First-principles data

According to r²SCAN, NdCu3Ni4O12 in #71 has a density of 6.32 g/cm³, a decomposition energy (negative if stable) of 114 meV/atom and a N(E$_{F}$) of 0.27 per eV per atom.
At the DFT-LDA level, Ni$_{3}$SiTe$_{5}$ in P31m shows a B$_{0}$ of 57 GPa.
At the r²SCAN+U level, MnPO4 in Cmcm shows an E$_{f}$ of -2.33 eV/atom.
At the r²SCAN level, BaBiK$_{12}$S$_{25}$Y$_{13}$ in P1 shows a net spin moment of 0.00 μ_B/atom.